Calculated properties

* otherwise adsorbate-free Ge(001)-(2×1), reaction Br* + H* → HBr(g) (recombinative desorption) at the two atoms of one dimer (Ge-Br and Sn-H), 2.56 nm² surface cell: r2SCAN+rVV10 (remark: not checked against measurements) reaction energy to the separated products 1.75 eV, energy of reaction to the adsorbed products (desorption not included) 1.38 eV, desorption energy of the gas-phase product 0.38 eV